Calculated properties

formula & space group & case & method & ΔEf [eV] \\
\hline
Be12Nb & I4/mmm & neutral Be vacancy (10-fold site), 52-atom cell, Nb-rich & PET-OMAD-S (machine-learned potential) & 1.45 \\